Simulation summary

At the PBE0-D3(BJ) on r2SCAN+rVV10 geometries level, the reaction B-N + H2S → B-SH + H-N of one molecule with one B-N bond in amorphous sp²-BN (at one 1.46 Å bond picked as typical, with the attacked B bonded to 3 N, and the leaving N to 3 B at angles of 121° and 129° to the bond) (remark: the glass is a bond-switching model) shows a calculated zone-centre energy gap of the cell prior to the molecule's arrival of 4.21 eV, a calculated supercell band gap at Γ with the unreacted molecule nearby of 4.20 eV, a calculated E_LUMO − E_HOMO at Γ for the TS cell of 4.21 eV and a calculated Γ–Γ gap of the periodic cell in the product configuration of 4.29 eV.
At the PBE0-D3(BJ) on r2SCAN+rVV10 geometries level, the reaction S-S + HCl → S-Cl + H-S of one molecule with one S-S bond in amorphous GeS2 (at one 2.06 Å bond picked for a low transition state, with the attacked S bonded to 1 S and 1 Ge, and the leaving S to 2 S at an angle of 107° to the bond) (remark: a learned potential made the glass; the highest of 3 saddles; a higher saddle may lie on the way) shows a calculated E_LUMO − E_HOMO at Γ for the TS cell of 3.21 eV.
According to PBE0-D3(BJ) on r2SCAN+rVV10 geometries, the reaction Zn-O + H2S → Zn-SH + H-O of one molecule with one Zn-O bond in InGaZnO₄ glass (at one 1.97 Å bond picked for a low transition state and for a low product, with the attacked Zn bonded to 4 O, and the leaving O to 2 Zn and 2 In at angles of 84°, 113° and 166° to the bond) (remark: a learned potential made the glass) has a calculated zone-centre energy gap of the cell prior to the molecule's arrival of 3.34 eV and a calculated supercell band gap at Γ with the unreacted molecule nearby of 3.15 eV.
At the PBE0-D3(BJ) on r2SCAN+rVV10 geometries level, the reaction Si-N + HBr → Si-Br + H-N of one molecule with one Si-N bond in non-crystalline SiBCN with 8 atom % H (represented by Si₂₈B₂₄N₅₄C₈H₁₀) (at one 1.69 Å bond picked as typical, with the attacked Si bonded to 3 N and 1 C, and the leaving N to 1 H and 2 Si at angles of 110° and 123° to the bond) (remark: the glass is a bond-switching model; this glass's gap and easiest reactions may be those of defects) shows a calculated zone-centre energy gap of the cell prior to the molecule's arrival of 4.30 eV.
According to PBE0-D3(BJ) on r2SCAN+rVV10 geometries, the reaction Si-O + NH3 → Si-NH2 + H-O of one molecule with one Si-O bond in HfSiO₄ glass (at one 1.59 Å bond picked for a low product, with the attacked Si bonded to 4 O, and the leaving O to 1 Si and 1 Hf at an angle of 103° to the bond) (remark: a learned potential made the glass; the highest of 2 saddles) has a calculated E_LUMO − E_HOMO at Γ for the TS cell of 6.12 eV.
At the r2SCAN+rVV10 level, the reaction Ga-O + H2S → Ga-SH + H-O of one molecule with one Ga-O bond in Ga₂O₃ glass (at one 1.91 Å bond picked for a low transition state, with the attacked Ga bonded to 5 O, and the leaving O to 3 Ga at angles of 120° and 121° to the bond) (remark: a learned potential made the glass; the attacked bond doesn't fully break) shows a calculated E_LUMO − E_HOMO at Γ for the TS cell of 1.55 eV and a calculated Γ–Γ gap of the periodic cell in the product configuration of 1.84 eV.
At the PBE0-D3(BJ) on r2SCAN+rVV10 geometries level, the reaction Hf-O + HCl → Hf-Cl + H-O of one molecule with one Hf-O bond in Hf₂Si₂O₅N₂ glass (at one 2.33 Å bond picked as typical, with the attacked Hf bonded to 5 O and 3 N, and the leaving O to 1 Si and 2 Hf at angles of 92° and 100° to the bond) (remark: a learned potential made the glass; the molecule falls apart with no barrier) shows a calculated Γ–Γ gap of the periodic cell in the product configuration of 5.16 eV.
At the PBE0-D3(BJ) on r2SCAN+rVV10 geometries level, the reaction Si-C + HBr → Si-Br + H-C of one molecule with one Si-C bond in amorphous hydrogenated silicon carbide (a-SiC:H) containing 42 at.% hydrogen (Si₄₀C₄₄H₆₀ model) (at one 1.92 Å bond picked as typical, with the attacked Si bonded to 4 C, and the leaving C to 2 H and 2 Si at angles of 103°, 109° and 120° to the bond) (remark: the glass is a bond-switching model) shows a calculated zone-centre energy gap of the cell prior to the molecule's arrival of 4.47 eV, a calculated supercell band gap at Γ with the unreacted molecule nearby of 4.46 eV and a calculated Γ–Γ gap of the periodic cell in the product configuration of 4.09 eV.
At the r2SCAN+rVV10 level, the reaction Zn-O + H2 → Zn-H + H-O of one molecule with one Zn-O bond in ZnSnO₃ glass (at one 2.07 Å bond picked as typical, with the attacked Zn bonded to 4 O, and the leaving O to 3 Zn and 1 Sn at angles of 80°, 109° and 125° to the bond) (remark: a learned potential made the glass) shows a calculated zone-centre energy gap of the cell prior to the molecule's arrival of 1.24 eV and a calculated supercell band gap at Γ with the unreacted molecule nearby of 1.39 eV.